Computed values

When C10H8ClN3O4 (P-1) is calculated with r2SCAN+rVV10, the minimum C–H interatomic distance is 1.08 angstrom, the minimum C–O interatomic distance is 1.22 angstrom, the minimum O–N interatomic distance is 1.24 angstrom, the minimum C–N interatomic distance is 1.29 angstrom, the nearest-neighbour C–C distance is 1.37 angstrom and the minimum C–Cl interatomic distance is 1.69 angstrom.
We ran r²SCAN on Hf4PtN2 (Cmcm) and found that its mean atomic volume is 15 Å^3/atom.
When RbOH·H2O (Cmc21) is calculated with r2SCAN shifted to the HSE06 gap, the n_a(589 nm) is 1.55, the real part of the refractive index for E ∥ b at 589 nm is 1.52 and the refractive index along the c axis at 589 nm is 1.51.
When Tl2(C2H2O4)(C2O4) (P21/c) is calculated with HSE, the calculated minimum direct energy gap is 4.30 eV, the calculated energy gap including spin-orbit interaction is 4.08 eV and the calculated direct gap E_g,dir with spin-orbit coupling included is 4.28 eV.
When Ti4ZnGeN2 (P-6m2) is calculated with r²SCAN, the V_zz(Zn) is -9.31 ×10²¹ V/m², the Zn-site field-gradient asymmetry parameter is 0.00, the Zn quadrupolar coupling magnitude is 27.5 MHz, the highest zero-field quadrupole resonance frequency of the Zn nuclei is 8.24 MHz, the V_zz(Ge) is -19.7 ×10²¹ V/m² and the Ge-site field-gradient asymmetry parameter is 0.00.
When Rb2RuBr6 (Fm-3m) is calculated with r2SCAN+rVV10 shifted to the HSE06 gap, the α_direct at λ = 589 nm is 0.41 per μm and the photovoltaic efficiency limit of a 0.5 μm film from direct optical transitions is 21.6 %.
We ran r²SCAN on Ni9CuAl2 (P4/mmm) and found that its bulk modulus K is 203 GPa.
When RbLiP2O6 (Fdd2) is calculated with HSE, the calculated E_gap is 7.2 eV.
When Tl2Cu2I5 (C2/m) is calculated with r2SCAN+rVV10, the formation energy from the elements is -0.3 eV atom⁻¹.
We ran r²SCAN on LaNiGa6 (P4/mmm) and found that its La 5d electron count per atom (filled states) is 2.2, its barycentre of the filled part of the La 5d band referenced to the Fermi energy is -2.80 eV, its La 4f electron count per atom (filled states) is 0.2, its barycentre of the filled part of the La 4f band referenced to the Fermi energy is -1.44 eV, its Ni 3d electron count per atom (filled states) is 8.9 and its barycentre of the filled part of the Ni 3d band referenced to the Fermi energy is -2.16 eV.
When TaNb6Bi (Pm-3) is calculated with r²SCAN, the Im ε_inter at ħω = 0.5 eV is 121, the Im ε_inter at ħω = 0.75 eV is 89, the Im ε_inter at ħω = 1 eV is 66, the Im ε_inter at ħω = 1.25 eV is 54, the Im ε_inter at ħω = 1.5 eV is 44 and the Im ε_inter at ħω = 2 eV is 26.
When Ta2MnRu3 (P4/mmm) is calculated with r²SCAN, the density of states at the Fermi level is 0.31 per eV per atom.